DFT results

Crystal, Symmetry, Case, experiment, Method, Remark, Bulk modulus K [GPa]
LaCu3Al2, P6/mmm, -, -, HSE12s, -, 84
monoclinic TaV₃Cu₂, C2/m, -, -, PET-OMAD-S (machine-learned potential), -, 170
monoclinic MnCoPt₂Ni₂, P2, -, -, PET-OMat-S (machine-learned potential), -, 191
tetragonal CaLaNi₄Ge₄, P4/mmm, -, -, PBEsol, -, 109
Mg2Cd3S3Te2, R3m, -, -, r²SCAN, -, 49
orthorhombic BaPdPt₂O₆, Cmmm, cell parameters taken from SrPdPt₂O₆, -, PBEsol, doubtful: two programs disagree under PBEsol, 231
CaTa2O6, P4/mmm, -, -, HSE06, -, 224
Pd2InPb3, Fmm2, -, -, r²SCAN, -, 75
Ba4SbTe2Br, I4/mmm, -, -, HSE06, -, 27
rhombohedral Hf₄Mo, R3̄m, -, -, SG4, -, 129
monoclinic SrCaAgMg, Cm, -, -, r²SCAN, -, 25
β-cristobalite-type GeO2, I-42d, -, "GeO2 (rutile structure, P42/mnm): bulk modulus 257.6 GPa (298 K, adiabatic)", PET-MAD-S 1.6 (machine-learned potential), -, 28
orthorhombic Ga₄GeSb₂Te, Fmm2, Fmm2 ordering, -, SevenNet-0+D3(BJ) (machine-learned potential), -, 41
trigonal Sr₂TeI₂, P3̄m1, -, -, PET-OMat-S+D3(BJ) (machine-learned potential), -, 18
monoclinic Mg₃AsCl₃, Pm, -, -, r²SCAN, -, 19
rhombohedral Ge₆SnSSe₆, R3m, -, -, SevenNet-0 (machine-learned potential), -, 27